Computed values

the reaction 2 WOCl4(g) + 3 H2(g) → W(s) + WO2Cl2(g) + 6 HCl(g) was studied in ωB97M(2) with measured sublimation enthalpies (remark: the same calculation in ωB97M-V missed its lab check), where its enthalpy of reaction at 298 K equals 1.19 eV.